compound  symmetry  system  method  average transverse strain [%]
trigonal IrAg2CuAl4  P3m1  -0.8% strain applied along the [11-20] axis  r²SCAN  0.283
chalcopyrite ZnSnAs2  -  -2.4% strain applied along the [001] axis  HSE  0.804
ZnAl2Se4  P-42m  -0.75% uniaxial strain along [110]  r²SCAN  0.172
monoclinic AlNbO4  -  -1.5% strain applied along the [010] axis  r²SCAN  0.417
tetragonal In2Al2P3As  P-4m2  -1.5% strain applied along the [110] axis  HSE  0.520
Ga2Al5As2Sb5  R3m  +2.4% uniaxial strain along [0001]  HSE  -0.449
4H-ZnS  P6_3mc  -0.5% strain applied along the [0001] axis  HSE  0.321
tetragonal Pd2Ni  I4/mmm  +2% strain applied along the [001] axis  r²SCAN  -0.793